Calculated properties

The (100) facet of Fe2ZnAl (space group I-4m2, tetragonal) (7.2 Å thin film) was studied in DFT-LDA (remark: doubtful: it includes the strain energy of another functional's geometry), where its surface energy equals 2.33 J/m². A neutral Ru vacancy (next to 3 Pt and 9 Ru) in Ru5Pt (space group P-62m) (36-atom cell) was studied in GGA-PBEsol, where its mean density of states in a window of roughly ±0.4 eV centred on E_F equals 0.942 states/eV per atom. Within r2SCAN meta-GGA, MgHf4In5 (space group P4/mmm, tetragonal) is found to have a formation energy from the elements of -0.22 eV atom⁻¹. The (001) facet of Sr8Ca (space group I4/mmm, tetragonal) (8.8 Å thin film) was studied in HISS, where its mean density of states in a window of roughly ±0.2 eV centred on E_F equals 1.080 states/eV per atom. Ta2BSe2 (space group R-3m, rhombohedral) was studied in DFT-LDA, where its calculated bandgap equals 0.00 eV. Within DFT-LDA, the (110) surface of CsHSe (space group P21/m) (10.8 Å film) (remark: doubtful: it includes the strain energy of another functional's geometry) is found to have a surface energy of 0.12 J/m². Within mTASK, the (110) facet of Ba2HgAsBi (space group Cmc21, orthorhombic) (9.2 Å thin film) is found to have an ionization potential of 1.99 eV. The (10-11) surface of Ta7V6 (space group R-3m) (12.9 Å film) was studied in BEEF-vdW (remark: doubtful: it includes the strain energy of another functional's geometry), where its surface energy equals 2.73 J/m². Within rVV10, an indium substitutional on tin (InSn) (site 1 of 3) in ZrSn3S8 (space group P3m1, trigonal) (1/9 substitution) is found to have a M_tot per cell of 0.927 μB and a highest spin magnetic moment among all atomic sites of 0.103 μB. Within r2SCAN+D3(BJ)-ATM, the (001) facet of Ti2Nb3N5 (space group C2/m, monoclinic) (19.4 Å thin film) is found to have a mean density of states in a window of roughly ±0.2 eV centred on E_F of 0.369 states/eV per atom. Within HSE06 hybrid DFT, Nb substituting for La in delafossite LaCuO2 (space group R-3m) (1 in 8) (remark: doubtful: the moment doesn't fit the electron count, so bands are partly filled on this k-mesh) is found to have a M_tot per cell of 1 μB and a highest spin magnetic moment among all atomic sites of 0.607 μB. Within MS1, Au4InSn2 (space group Pbam, orthorhombic) (remark: doubtful) is found to have a mean density of states in a window of roughly ±0.4 eV centred on E_F of 0.301 states/eV per atom. The (110) surface of Cs2KIrH6 (space group Fm-3m) (9.3 Å film) was studied in GGA-PBEsol, where its conduction band minimum below the vacuum level equals 1.69 eV. CoPt2 (space group Cmcm, orthorhombic) was studied in SevenNet-l3i5 (machine-learned potential), where its formation energy from the elements equals -0.11 eV atom⁻¹. A neutral Ta vacancy (next to 8 W) in Ta4NbW11 (space group P-4m2) (32-atom cell, from the pure elements) was studied in GGA-PBEsol, where its E_form equals 4.67 eV. The (10-11) facet of ecandrewsite (ZnTiO3) (4.2 Å thin film) was studied in GGA-PBEsol, where its calculated minimum vertical band gap equals 3.143 eV. As measured, bulk ZnTiO3 (R-3) has a band gap of 3.1 eV.